{"formula": "Ir3RhP2", "sg": "I4_1md", "xc": "r²SCAN", "volume [Å³/atom]": 14.2}